Computed values

MnGe3S2Se2 (Imm2, #44) (biaxial ε_∥ = -3%, (001) plane) was studied in DFT-PBE, where its net moment equals 0.6 μB per atom.

Within HSE06@PBE, GeSi2O6 (C2, #5) (biaxial ε_∥ = -1%, (001) plane) is found to have a theoretical smallest direct gap of 6.884 eV.

ordered Pt5Ga0.5Al0.5P (Pmmm, #47) (uniaxial strain ∥ [100]: +1.5%) was studied in DFT-PBEsol, where its theoretical band gap equals 0.0 eV.

MnFeNi2 (Cmmm) was studied in DFT-PBEsol, where its density of states within about 0.4 eV of the Fermi level equals 1.044 states/eV per atom and its largest spin moment on one atom equals 2.803 μB.

Within HSE03, TiTaO4 (Cmmm) is found to have a net moment of 0.1 μB per atom.

CaNi4Si (calcium nickel silicide) (P6/mmm, #191) was studied in DFT-PBE, where its energy of formation equals -0.4 eV per atom.

LiLaSn2O6 (lithium lanthanum tin oxide) (P4/mmm, #123) was studied in DFT-PBEsol, where its volume equals 13 Å³ per atom.

In experiments on TiFe2 (P63/mmc), a = 4.797 Å (C14 (MgZn2 type), 298 K). Within DFT-PBEsol, C14 Laves phase TiFe2 (P6_3/mmc, #194) is found to have a lattice constant a of 4.642 Å, a lattice constant c of 7.632 Å, a density of 7.441 g/cm³ and a mean distance to the nearest neighbour of 2.429 Å.